First-principles data

interstitial fluorine in the asymmetric Σ75 52.2° grain boundary (3 -4 0)/(2 -11 10) of body-centred cubic molybdenum, position 3 in the MLIP stability order of 129 sites (most stable = 1), coverage of 0.67 solute atoms per nm²
functional: r2SCAN
remark: not checked against measurements
segregation energy relative to the most stable bulk Mo site (negative = bound): -2.94 eV